Calculated properties

compound	symmetry	system	theory	result
Al3NPAs	#156	-0.75% uniaxial strain along [0001]	MACE-MPA-0 (machine-learned potential)	energy relative to the unstrained cell 0.540 meV/atom; uniaxial stress, positive in tension -1.274 GPa
Ta2ZrN3	P-62m	on the lattice of Ta2NbN3	DFT (r2SCAN)	density of states within about 0.2 eV of the Fermi level 0.230 states/eV per atom